Br6IRb in P-1, #2
functional: MGGAC
remark: doubtful
electron effective mass: 1.09 electron masses

CsMgBiBr6 (cesium magnesium bismuth bromide) in P-31c, #163
functional: PBEsol
electron effective mass: 0.95 electron masses

C10H8BrP3O2 in P2_1/m, #11
functional: HSE06+D3(BJ)
electron effective mass: 2.14 electron masses

IPbSbSe2 in C2/m, #12, at 6 GPa
functional: PBEsol
electron effective mass: 0.20 electron masses

MgB4 (magnesium boride) in Pnma, #62, +2.4% biaxial strain in the (100) plane
functional: r2SCAN
electron effective mass: 0.44 electron masses

C8H20Cu2I2N4S4 in P-1, #2
functional: r2SCAN+D3(BJ)
remark: doubtful
electron effective mass: 9.02 electron masses

CSe2 in P42/mnm
functional: r2SCAN+D4
electron effective mass: 1.13 electron masses

C13H10P4O5 in C2, #5
functional: PBEsol+D3(BJ)
electron effective mass: 2.89 electron masses

GePb4Se3Te2 in R-3m, #166, on the lattice of Pb4SnSe3Te2
functional: LDA
electron effective mass: 0.12 electron masses

LuCuO3 (lutetium copper oxide) in Pbcm, #57
functional: r2SCAN
electron effective mass: 2.86 electron masses

Pd2PtCd2O8 (palladium platinum cadmium oxide) in C2/m, #12
functional: r2SCAN
remark: doubtful
electron effective mass: 1.16 electron masses

BGaP2 in R3m, #160
functional: vdW-DF3-opt2
electron effective mass: 0.37 electron masses

C18H12BrN3O3 in P-1, #2
functional: rVV10
remark: doubtful
electron effective mass: 6.70 electron masses

C8H6S2 in P2_1/c, #14, +1.5% uniaxial strain along [001], other dimensions held
functional: HSE06+D3
electron effective mass: 2.68 electron masses

Ba2Mg2Sb3 in C2/m
functional: rMS-RPBEl
remark: doubtful
electron effective mass: 0.45 electron masses

Pb5HgS6 (lead mercury sulfide) in C2/m, #12, -1.6% biaxial strain in the (001) plane
functional: r2SCAN
electron effective mass: 0.22 electron masses

C4MgN8Sn3 in R-3m, #166
functional: BEEF-vdW
electron effective mass: 0.62 electron masses

KMnCl3 (potassium manganese chloride) in Pm-3m, #221, at 1 GPa
functional: LDA
remark: doubtful
electron effective mass: 2.84 electron masses

C2H4N4 in P2_1/c, #14, at 1.5 GPa
functional: r2SCAN+rVV10
electron effective mass: 2.42 electron masses

alpha-O3W in P4/ncc, #130
functional: r2SCAN
electron effective mass: 0.30 electron masses
experiment: O3W (P21/c): electron mass 0.9 m_e (298 K, approximate value)

Ag2Ba2SSe4Zr in Cm, #8
functional: BLYP
remark: doubtful: the gap is so narrow that the bands may be inverted
electron effective mass: 0.49 electron masses

Mg2CdZnS4 (magnesium cadmium zinc sulfide) in P3m1, #156
functional: LAK
electron effective mass: 0.27 electron masses

O2Ti(B) in C2/m, #12, -0.5% uniaxial strain along [100]
functional: GFN1-xTB (tight binding)
remark: doubtful
electron effective mass: 2.42 electron masses
experiment: unstrained TiO2 (anatase, I41/amd): electron mass 1 m_e (approximate)

C18H12N4 in P-1, #2, +3% biaxial strain in the (001) plane, other dimensions held
functional: non-SCC DFTB+LJ (tight binding)
remark: doubtful
electron effective mass: 6.92 electron masses

wolframite-type ScTaO4 in P2/c, +1.2% uniaxial strain along [010]
functional: PBEsol
remark: doubtful
electron effective mass: 1.91 electron masses

Li2SrGeSe4 in I-42m, at 1.5 GPa
functional: SCAN
electron effective mass: 0.38 electron masses

Ag3S3TaTe in R3m, #160
functional: r2SCAN
electron effective mass: 1.23 electron masses

GeSrTe2 in P4/mmm, #123
functional: optB88-vdW
electron effective mass: 0.14 electron masses

MgSnPAs in I212121
functional: PBEsol
electron effective mass: 0.09 electron masses

Al4CN2Se in I-42m, #121
functional: MS2
electron effective mass: 0.22 electron masses

Cd3Zn2Se4Te in R3m
functional: r2SCAN
electron effective mass: 0.09 electron masses

In4B2N4AsP in Cm
functional: HSE06
electron effective mass: 0.10 electron masses